- OsAl (Pm-3m, no. 221), vacancy-assisted calcium migration, replacing aluminum, with an aluminum-site vacancy as its partner: r2SCAN meta-GGA Bader charge on Ca at the saddle point 1.15 e, transition-state calcium magnetic moment 0 μ_B, defect relaxation volume in the saddle-point configuration 12.2 Å³, d_min(Ca-Os) at the TS 2.72 Å, d_min(Ca-Al) at the TS 2.98 Å